DFT results

## CuGaO2 (P4mm)
PBE+D3(BJ) results
average DOS within approximately ±0.2 eV of the Fermi level: 0.366 states/eV per atom
mean magnitude of the group velocity on the Fermi surface: 5.072 10⁵ m/s